Simulation summary

CMoV(100) surface in I4̄m2, tetragonal, t_film = 4.2 Å | PET-OMAD-S (machine-learned potential) | surface energy σ: 2.4 J m-2
ordered Si₁.₅Ge₁.₅N₄ in Pm, monoclinic | PBEsol | enthalpy of mixing ΔH_mix from the P63/m end members Si₃N₄ and Ge₃N₄: 12.79 meV per atom
β-Ti3Au in Pm-3n, neutral H interstitial, 32-atom cell, Au-rich | r²SCAN | defect formation enthalpy ΔH_f: -0.7 eV
ordered Hg₀.₅Zn₀.₅Se in P3m1, trigonal | HSE06 | calculated band gap: 0.8 eV
CdGeO₃ in R3̄c, rhombohedral, point defect Si_Ge, site fraction 1/8 | HSE06@PBE | calculated largest gap near E_F: 2.902 eV | calculated E_gap (HOMO-LUMO): 2.902 eV
W2MoSi4Ge2 in C2, (001) surface, 13.4 Å film | PBEsol (remark: doubtful: it includes the strain energy of another functional's geometry) | surface energy σ: 1.8 J m-2
zinc-blende AsGa in F4̄3m, cubic, point defect Ge_Ga, site fraction 1/16 | PBE | lattice parameter along the a axis: 5.789 Å | avg. dopant–NN distance (4 neighbors): 2.537 Å | ΔV/V (per-atom volumes): 1.129 %
Pt₃Se₅Te in P3m1, trigonal | PBE | DOS within ~0.4 eV of E_F: 0.294 states/eV per atom
CuPt-ordered InGaSb2 in R3m, (11-20) surface, 6.8 Å film | PET-OMat-S+D3(BJ) (machine-learned potential) | surface energy σ: 0.6 J m-2
YbBiSb in Amm2, (100) surface, 11.4 Å film | r²SCAN (remark: doubtful: it includes the strain energy of another functional's geometry) | surface energy σ: 0.6 J m-2
RbKH2 in R-3m, (11-20) surface, 8.3 Å film | PBE+D3(BJ) | ionization potential (IP): 3.3 eV
CsO(010) surface in Immm, orthorhombic, t_film = 6.4 Å | HSE06@PBE | CBM depth below vacuum: 1.0 eV
Mg2Cd2Se3S in Cm | PET-OMAD-S (machine-learned potential) | volume: 26 Å^3/atom
TiSSe, Cl substituting for Se in a sheet, 1 in 12 | optB88-vdW (remark: doubtful) | vacuum work function: 5.5 eV
ordered CdS₀.₅Te₀.₅ in Pmn2₁, orthorhombic | LDA | volume: 29 Å^3/atom
CaH₉Mg₂Ni₃ in P3̄m1, trigonal | PBEsol | E_f: -0.4 eV/atom
GeNiPdSi, thin film exposing the (010) face, thickness ≈ 12 Å, indices referred to the ordered cell | PBE | lattice parameter along the a axis: 3.360 Å | length of lattice vector b: 6.032 Å | mean NN distance: 2.385 Å | z_max − z_min of the atomic positions: 10.63 Å
Nb2CuAl in Pmmm, under +1% of biaxial strain in the (001) plane ({100} on the underlying tetragonal axes) | optB88-vdW | DOS within ~0.4 eV of E_F: 0.664 states/eV per atom
AlInO₄Zn in Imma, orthorhombic | PBEsol | lattice parameter along the a axis: 5.916 Å | length of lattice vector b: 6.119 Å | c-axis length: 8.589 Å
fcc Yb(001) surface, t_film = 10.7 Å | LAK (remark: doubtful: it includes the strain energy of another functional's geometry) | surface energy σ: 0.5 J m-2
C₂N₂Nb₃Zr in P3m1, trigonal, neutral point defect V_N (next to 6 Nb), supercell of 32 atoms | r²SCAN | DOS within ~0.4 eV of E_F: 0.354 states/eV per atom
LiNaNbO₆Ta in R3, rhombohedral | PBE | harmonic mean of the directional hole effective masses: 2.461 m_0 | enthalpy of mixing ΔH_mix from the R3 end members Li₂TaNbO₆ and Na₂TaNbO₆: 16.77 meV per atom
zinc-blende SZn | PBEsol | calculated band gap: 2.1 eV; vs experiment: band gap = 3.8 eV (zincblende, direct)
C54 Si₂Ti(100) surface in Fddd, orthorhombic, t_film = 3.6 Å | PBE | vacuum work function: 3.9 eV; vs experiment: Si2Ti (Fddd): work function = 3.95 eV
3R-NbSe2 in R3m | optB86b-vdW | DOS within ~0.2 eV of E_F: 0.867 states/eV per atom | mean Fermi velocity ⟨v_F⟩: 2.639 10⁵ m/s
S₂Se₂SnTa in Pm, monoclinic, two-dimensional structure, 1L | PBE (remark: doubtful) | vacuum work function: 5.4 eV
AgFeMo₂O₈ in P2, monoclinic, neutral point defect V_O (site 1 of 4), supercell of 24 atoms | HSE06 (remark: not the ground state; doubtful) | calculated largest gap near E_F: 1.110 eV
ordered W₀.₅Mo₀.₅Si₂ in P2₁/m, monoclinic, neutral point defect V_W, 24-atom cell, chemical potentials of the pure elements | PBE (remark: doubtful: it includes the strain energy of another functional's geometry) | defect formation enthalpy ΔH_f: 3.0 eV
Mg3Sc in Pm-3m | PBE | DOS within ~0.4 eV of E_F: 0.867 states/eV per atom
GaSe, sheet | r²SCAN | ionization potential (IP): 5.8 eV
gamma-BLiO₂, point defect Si_B, site fraction 1/8 | PBEsol | lattice parameter along the a axis: 4.252 Å | c-axis length: 6.758 Å | avg. dopant–NN distance (4 neighbors): 1.724 Å | ΔV/V (per-atom volumes): 6.428 %
C₃MoN₃Nb₂Ta₂W in Cm, monoclinic | r2SCAN+rVV10 (remark: doubtful: it includes the strain energy of another functional's geometry) | enthalpy of mixing ΔH_mix from the P31m end members Ta₂WNb₃C₃N₃ and Ta₂WMo₃C₃N₃: -15.25 meV per atom